Simulation summary

PBEsol gives a neutral Ba interstitial (Ba_i) in CuBaAs (P213) (pure-element reservoirs, 24-atom supercell) a defect formation energy of 3.64 eV. r2SCAN gives the (10-10) 2H-AlCuO2 surface (thickness t = 7.4 Å) a computed smallest valence-to-conduction band gap at the same k-point of 2.455 eV. OFR2 gives substitutional Pd on the Ru site (Pd_Ru) (site 3 of 3) in CoRu3Ca2B4 (P-4m2) (1/12 substitution) (remark: doubtful: it includes the strain energy of another functional's geometry) a substitution energy of -0.37 eV. mBEEF gives In2TlRbI2Cl2 (P2/m) a heat of formation of -1.07 eV atom⁻¹.